formula	case	theory	remark	quadrupole coupling C_Q of ⁶⁷Zn [MHz]
amorphous InGaZnO4 of low density (4.75 g/cm³)	Zn atom (bonded to 3 O at 1.80 to 2.14 Å), defect-free, quenched sample 7	HSE06 on r2SCAN geometries	such values missed their lab check; a learned potential made the glass	-55.2